DFT results

(100)-oriented HfNiCu2 surface (space group Pmmn), ISPIN = 1 by DFT-r2SCAN => surface energy 1.99 J/m²